Simulation summary

RbTlCdSe2 (C2/m) / r2SCAN+rVV10 / calculated least direct gap with spin-orbit coupling 1.84 eV
RbTe3O6F (R-3) / DFT-r2SCAN / calculated least direct gap with spin-orbit coupling 3.66 eV